Calculated properties

[PBEsol on HSE06 geometries] zincblende gallium arsenide, W at an interstitial site (W_i), charge +3, spin 3/2, about Td symmetry, nucleus: As with 4 Ga at 2.37 to 2.47 Å, 5.06 Å from the atom with the most spin, mean of 4 alike (remark: the isotropic part lacks core polarization; in a test radical the isotropic part was over 25% off the all-electron value): Fermi contact hyperfine constant of ⁷⁵As = 8.12 MHz, axial hyperfine interaction parameter b for ⁷⁵As (where A∥ = a + 2b) = 2.86 MHz
[DD-PBE0 on HSE06 geometries] wurtzite GaN (P63mc), As on N's site next to Fe on Ga's site, charge +1, spin 2, about C3v symmetry, nucleus: As with 1 Fe at 2.30 Å and 3 Ga at 2.32 Å, part of the defect, 2.3 Å from the atom with the most spin (remark: may be spin-contaminated; the isotropic part lacks core polarization): Fermi contact hyperfine constant of ⁷⁵As = 17.1 MHz, axial hyperfine interaction parameter b for ⁷⁵As (where A∥ = a + 2b) = -24.1 MHz